Solute Ge atoms in ZrC (zirconium monocarbide) (Fm-3m, No. 225) (element-rich limits at μ_i = μ_i(pure element) or where a vacancy formation energy reaches zero, other compounds neglected) was studied in optB86b-vdW on r2SCAN geometries (remark: the same calculation in r2SCAN missed its lab check), where its Q (V_C mechanism, equilibrium, Zr-rich, from the most stable site) equals 2.96 eV and its equilibrium activation energy for diffusion by the C vacancy mechanism, relative to its most stable site (C-rich limit) equals 4.14 eV.
Within r2SCAN, solute Al atoms in HfC (hafnium monocarbide) (Fm-3m, No. 225) (element-rich limits at μ_i = μ_i(pure element) or where a vacancy formation energy reaches zero, other compounds neglected) (remark: this method missed its lab check) is found to have a Q (V_C mechanism, equilibrium, Hf-rich, from the most stable site) of 3.54 eV and an equilibrium activation energy for diffusion by the C vacancy mechanism, relative to its most stable site (C-rich limit) of 7.88 eV.
Within RPBE on r2SCAN geometries, solute Ga atoms in TaC (tantalum monocarbide) (Fm-3m, No. 225) (element-rich limits at μ_i = μ_i(pure element) or where a vacancy formation energy reaches zero, other compounds neglected) (remark: the same calculation in r2SCAN missed its lab check) is found to have a Q (V_C mechanism, equilibrium, Ta-rich, from the most stable site) of 4.38 eV and an equilibrium activation energy for diffusion by the C vacancy mechanism, relative to its most stable site (C-rich limit) of 5.63 eV.